DFT results

the gas-phase reaction [Ag(NEt2)]2 → 2 Ag(NEt2) was studied in r2SCAN-D4//PBE0-D3(BJ) (remark: not checked against measurements), where its 298 K dissociation enthalpy equals 192.7 kJ mol⁻¹. Within B2GP-PLYP-D3(BJ)//ωB97X-D3(BJ), gaseous AgO⁻ (triplet, anion of: silver monoxide) (remark: the singlet is spin-contaminated, so the true gap is probably about twice this) is found to have a singlet energy relative to the triplet (without ZPE) of 0.10 eV. Within optB88-vdW//rev-vdW-DF2, RuCl2(CO)2 adsorbed on the Ru(0001) surface precovered with 5.9 × 10^14 Cl atoms/cm² (A = 1.02 nm²) (remark: the same calculation in rev-vdW-DF2 missed its lab check on clean surfaces) is found to have a ΔE<sub>f</sub> (vs. Ru(s), CH<sub>4</sub>(g), H<sub>2</sub>O(g), HCl(g), H<sub>2</sub>(g)) of 1.82 eV and a ΔΔE_ads vs. clean surface (positive = weaker binding) of 2.24 eV. gaseous GeEtCl2⁻ (singlet, anion of: dichloro(ethyl)germanium) was studied in ωB97X-D3(BJ), where its net Hirshfeld charge on the Ge atom equals 0.01 e, its Hirshfeld charge of the ethyl ligand equals -0.30 e and its Hirshfeld partial charge on each chlorine atom equals -0.36 e. Within HSE06, K-substituted polar orthorhombic ZrO<sub>2</sub> with K on 6.25% of cation sites and 4.69% of the O sites vacant to compensate it (σ = 0, single SQS configuration, Zr<sub>30</sub>K<sub>2</sub>O<sub>61</sub>) (remark: a more distorted form of the stress-free polar phase is lower) is found to have an orientationally averaged static dielectric constant, clamped cell of 24.6, a clamped static relative permittivity along a (long axis) of 21.7, a static dielectric constant along b at fixed strain of 25.2 and an ε<sub>33</sub>^S (static, polar axis c) of 26.8. Within HSE06 on r2SCAN+rVV10 geometries, the Pca21-ZrO<sub>2</sub> 90° domain wall (head-to-tail, (101) plane) (a twin that exchanges a and c, by the operation (c,-b,a)) (remark: not checked against measurements) is found to have a calculated band gap (of a single domain, on the supercell's k-mesh) of 5.52 eV, a calculated band gap (with the walls, on the supercell's k-mesh) of 5.21 eV, a valence band maximum referenced to the monodomain VBM of 0.25 eV, a conduction band minimum relative to that of a single domain of -0.06 eV and a size of the potential step across the wall of 0.24 eV. Within harmonic transition-state theory on rev-vdW-DF2, the dissociation of adsorbed CHOH into adsorbed COH and H on Pt(111) (remark: this method missed its lab check on barriers) is found to have a log10 of the forward rate constant in s⁻¹ at 200 °C of 8.8, a log10 of the forward rate constant in s⁻¹ at 300 °C of 9.6, a log10 of the forward rate constant in s⁻¹ at 400 °C of 10.1 and a 300 °C reverse rate constant per site at unit coverages, log10(k/s⁻¹) of 2.6. Pt(MeCp)Me3 adsorbed on Si(100)-(2×1), with one F on each dimer atom (coverage 0.85 × 10¹⁴ cm⁻², molecular state) was studied in RPBE-D3//r2SCAN+rVV10 (remark: not checked against measurements), where its E<sub>ad</sub> (negative values indicate attraction to the surface) equals -0.44 eV. atomic Br adsorbed on Si0.5Ge0.5(100)-(2×1), with one H on each dimer atom (surface coverage 0.82 /nm²) was studied in HSE06-D3//r2SCAN+rVV10 (remark: not checked against measurements; one random arrangement of the alloy; a bond of the surface opens), where its E<sub>ad</sub> (negative values indicate attraction to the surface) equals -1.74 eV and its energy of adsorption from half an isolated Br<sub>2</sub> molecule equals -0.59 eV. Within r2SCAN ΔSCF on r2SCAN+rVV10 geometries, an Al atom (in AlCl; bonded to Cl, and to 3 O of the surface) of the adsorbed product of the step O-H* + O-AlMeCl* → (O)2AlCl* + CH4 (earlier: AlMe2Cl monomer binds at O-H and loses Me as CH4) on a-SiO<sub>2</sub> (4.1 OH/nm²) (at a coverage of 0.69/nm²) (remark: not checked against measurements; one small patch, and a learned potential made the glass; the surface is metastable, as it has a lower form; the product may have lower forms) is found to have a chemical shift of the aluminum 2p3/2 binding energy relative to aluminum bound to 2 C and Cl in vapour-phase dimethylaluminium chloride of 0.49 eV, an initial-state part of the Al 2p3/2 shift (relative to Al bonded to 2 C and Cl in gaseous AlMe2Cl) of 1.08 eV and a final-state (screening) part of the Al 2p3/2 shift (relative to Al bonded to 2 C and Cl in gaseous AlMe2Cl) of -0.59 eV. Within RPBE//rev-vdW-DF2, the reaction Al(C2H5)2(acac)* → Al(C2H5)2* + acac* on Al/Sc-terminated Al3Sc(111) (acac: acetylacetonate) (remark: this method puts whole depositions too far uphill) is found to have a reaction energy with each species adsorbed separately of -0.67 eV. The etch step (*N)2(*NH)SiF + H2(g) → (*N)2SiHF···*NH2 (H2 adding across the Si-N back bond (to *NH)) on β-phase Si<sub>3</sub>N<sub>4</sub>(0001) with mixed surface termination, 6.0 NH<sub>2</sub> plus 6.0 NH per nm² (cell area 1.50 nm²) was studied in RPBE//r2SCAN+rVV10 (remark: r2SCAN+rVV10 missed its lab check on barriers), where its reaction barrier with respect to the adsorbed reactant equals 2.85 eV, its transition-state energy relative to the separated reactants equals 2.87 eV and its transition-state energy relative to the final state, E<sub>TS</sub> − E<sub>FS</sub> equals 0.90 eV.